| formula | space group | system | theory | remark | result | experimental value |
|---|---|---|---|---|---|---|
| CS14 | R-3m | - | rev-vdW-DF2 | - | harmonic mean of the directional hole effective masses 2.804 m_0 | - |
| Cu2TlAlSe4 (copper thallium aluminum selenide) | C2 | - | DFT-r2SCAN | - | energy relative to the ordered I-42m structure 3.385 meV/atom | - |
| TaTi3C2Ge2 | Pmm2 | - | WC | doubtful: the average over energy may be far from the value at the Fermi level itself, and can even change the other way | N(E) within ~0.2 eV of EF 0.571 states/eV per atom | - |
| Cr-Co compound CrCo4 | I4/m | - | DFT-r2SCAN | doubtful | N(E) within ~0.2 eV of EF 1.067 states/eV per atom; spin polarization around the Fermi energy -59.22 %; maximum atom-resolved spin moment 1.857 Bohr magnetons | - |
| W-Nb compound WNb10 | C2/m | - | DFT-HSE06 | - | mean atomic volume 17.6 A^3/atom | - |
| PbSnGePAs | P1 | - | r²SCAN+rVV10 | - | N(E) within ~0.2 eV of EF 0.157 states/eV per atom | - |
| chalcopyrite CdSiAs2 | - | uniaxially strained by -1% along [001] | DFT-HSE06 | - | computed direct band gap 1.475 eV; harmonic mean of the directional hole effective masses 0.179 m_0; energy difference ΔE with respect to the unstrained lattice 0.445 meV/atom; uniaxial stress (tension positive) -0.517 GPa | unstrained CdSiAs2 (chalcopyrite, I-42d): band gap 1.55 eV (at Γ) |
| CaMnAlIn2 | P4/mmm | - | PET-OMat-S (machine-learned potential) | not the ground state | formation energy per atom -0.07 eV/atom | - |